Calculated properties

1. PtLaAs (P63/mmc, No. 194), neutral vacancy on the As sublattice, 36-atom cell: r2SCAN average outward breathing displacement of the defect's nearest neighbours -0.146 angstrom, maximum atomic displacement in the host lattice 0.152 angstrom
2. AlTi4SiN2 (P-6m2, No. 187), neutral vacancy on the N sublattice, 32-atom cell: r2SCAN average outward breathing displacement of the defect's nearest neighbours 0.047 angstrom, maximum atomic displacement in the host lattice 0.054 angstrom
3. YCaTeSe (R3m, No. 160), neutral Y antisite on the Te site, 28-atom cell: r2SCAN average outward breathing displacement of the defect's nearest neighbours 0.000 angstrom, maximum atomic displacement in the host lattice 0.392 angstrom
4. In2TlCsI4 (P2/m, No. 10), neutral vacancy on the Cs sublattice, 32-atom cell: PBEsol average outward breathing displacement of the defect's nearest neighbours -0.092 angstrom, maximum atomic displacement in the host lattice 0.317 angstrom
5. Zn2HgTe3 (Cm, No. 8), neutral vacancy on the Te sublattice (site 4 of 6), 36-atom cell: r2SCAN average outward breathing displacement of the defect's nearest neighbours -0.015 angstrom, maximum atomic displacement in the host lattice 1.505 angstrom
6. W4VTiN6 (Pm, No. 6), neutral vacancy on the N sublattice (site 1 of 6), 24-atom cell: r2SCAN average outward breathing displacement of the defect's nearest neighbours -0.012 angstrom, maximum atomic displacement in the host lattice 0.031 angstrom
7. Rh2MnZr (Fm-3m, No. 225), neutral Mn antisite on the Rh site, 32-atom cell: r2SCAN average outward breathing displacement of the defect's nearest neighbours 0.028 angstrom, maximum atomic displacement in the host lattice 0.038 angstrom
8. Zn2CdMgO4 (P-42m, No. 111), neutral vacancy on the Zn sublattice, 32-atom cell: r2SCAN average outward breathing displacement of the defect's nearest neighbours 0.290 angstrom, maximum atomic displacement in the host lattice 0.332 angstrom
9. Zr3MgN (Pmmm, No. 47), neutral vacancy on the N sublattice, 30-atom cell: r2SCAN average outward breathing displacement of the defect's nearest neighbours 0.000 angstrom, maximum atomic displacement in the host lattice 0.087 angstrom
10. AlCuLu (P31m, No. 157), neutral Al antisite on the Cu site (6-fold site), 27-atom cell: r2SCAN average outward breathing displacement of the defect's nearest neighbours 0.092 angstrom, maximum atomic displacement in the host lattice 0.101 angstrom
11. Ba2ZrFeO6 (I4/mmm), neutral O vacancy, 30-atom cell: r2SCAN average outward breathing displacement of the defect's nearest neighbours 0.132 angstrom, maximum atomic displacement in the host lattice 0.292 angstrom
12. MgPt4PdSb (P4/mmm), neutral Sb-on-Pd antisite, 28-atom cell: r2SCAN average outward breathing displacement of the defect's nearest neighbours 0.031 angstrom, maximum atomic displacement in the host lattice 0.155 angstrom
13. Mo2WTi3B4 (Amm2, No. 38), neutral vacancy on the Mo sublattice, 30-atom cell: r2SCAN average outward breathing displacement of the defect's nearest neighbours 0.036 angstrom, maximum atomic displacement in the host lattice 0.106 angstrom
14. ZrHfSSe3 (P2/m, No. 10), neutral vacancy on the Zr sublattice (next to 2 S and 4 Se), 24-atom cell: r²SCAN+D3(BJ) average outward breathing displacement of the defect's nearest neighbours -0.194 angstrom, maximum atomic displacement in the host lattice 1.545 angstrom
15. Sn2AgYSe4 (P2/m, No. 10), neutral vacancy on the Y sublattice, 32-atom cell: r2SCAN average outward breathing displacement of the defect's nearest neighbours 0.093 angstrom, maximum atomic displacement in the host lattice 0.150 angstrom
16. TaW4 (I4/m), neutral Ta vacancy, 25-atom cell: r2SCAN average outward breathing displacement of the defect's nearest neighbours -0.040 angstrom, maximum atomic displacement in the host lattice 0.041 angstrom
17. Hf3Cu4Si4 (C2/m), neutral Si vacancy (9-fold site), 33-atom cell: r2SCAN average outward breathing displacement of the defect's nearest neighbours -0.052 angstrom, maximum atomic displacement in the host lattice 0.093 angstrom
18. BiSbTe (Pnma, No. 62), neutral Bi antisite on the Te site, 24-atom cell: r2SCAN average outward breathing displacement of the defect's nearest neighbours -0.056 angstrom, maximum atomic displacement in the host lattice 0.146 angstrom
19. In3Rh7 (P-1, No. 2), neutral vacancy on the In sublattice (next to 12 Rh), 30-atom cell: r2SCAN average outward breathing displacement of the defect's nearest neighbours -0.100 angstrom, maximum atomic displacement in the host lattice 0.150 angstrom
20. Co2Mo3N (P4132, No. 213), neutral vacancy on the N sublattice, 24-atom cell: r2SCAN average outward breathing displacement of the defect's nearest neighbours -0.087 angstrom, maximum atomic displacement in the host lattice 0.138 angstrom
21. GaAlO3 (Cm), neutral O vacancy (site 1 of 9), 30-atom cell: HSE06 average outward breathing displacement of the defect's nearest neighbours -0.126 angstrom, maximum atomic displacement in the host lattice 0.257 angstrom
22. Ga4N3P (I-42m, No. 121), neutral vacancy on the P sublattice, 32-atom cell: r2SCAN average outward breathing displacement of the defect's nearest neighbours -0.170 angstrom, maximum atomic displacement in the host lattice 0.173 angstrom
23. InSc6YN8 (R3m, No. 160), neutral vacancy on the N sublattice (site 8 of 8), 48-atom cell: r2SCAN average outward breathing displacement of the defect's nearest neighbours 0.110 angstrom, maximum atomic displacement in the host lattice 0.114 angstrom
24. tantalum pentoxide (Cmmm, No. 65), neutral vacancy on the O sublattice (site 2 of 3), 28-atom cell: PBEsol average outward breathing displacement of the defect's nearest neighbours -0.019 angstrom, maximum atomic displacement in the host lattice 0.142 angstrom
25. NiPdCoSi6 (P3m1, No. 156), neutral Pd antisite on the Ni site, 36-atom cell: r2SCAN average outward breathing displacement of the defect's nearest neighbours 0.100 angstrom, maximum atomic displacement in the host lattice 0.170 angstrom
26. MnTeMoO6, neutral vacancy on the Mo sublattice in a sheet, 36-atom cell: HSE06 (remark: doubtful: the result may have an error that comes from the set-up or the analysis) average outward breathing displacement of the defect's nearest neighbours 0.080 angstrom, maximum atomic displacement in the host lattice 0.983 angstrom
27. Rh2Ni5Al7 (P2/m), neutral Rh-on-Al antisite (site 4 of 4), 28-atom cell: r2SCAN average outward breathing displacement of the defect's nearest neighbours 0.066 angstrom, maximum atomic displacement in the host lattice 0.080 angstrom
28. In8Ag4Sr (C2/m, No. 12), neutral In antisite on the Ag site, 26-atom cell: r2SCAN average outward breathing displacement of the defect's nearest neighbours 0.084 angstrom, maximum atomic displacement in the host lattice 0.125 angstrom
29. PdGa4Al (I4/mcm), neutral Ga-on-Pd antisite, 24-atom cell: r2SCAN average outward breathing displacement of the defect's nearest neighbours 0.062 angstrom, maximum atomic displacement in the host lattice 0.078 angstrom
30. Al4GaInAs6 (P3m1, No. 156), neutral As antisite on the In site, 48-atom cell: r2SCAN average outward breathing displacement of the defect's nearest neighbours 0.019 angstrom, maximum atomic displacement in the host lattice 0.111 angstrom
31. SnGe3 (Pmm2, No. 25), neutral vacancy on the Sn sublattice, 32-atom cell: r2SCAN average outward breathing displacement of the defect's nearest neighbours -0.428 angstrom, maximum atomic displacement in the host lattice 0.607 angstrom
32. Ag3Au7 (P-1, No. 2), neutral vacancy on the Au sublattice (site 2 of 4), 30-atom cell: r2SCAN average outward breathing displacement of the defect's nearest neighbours -0.043 angstrom, maximum atomic displacement in the host lattice 0.073 angstrom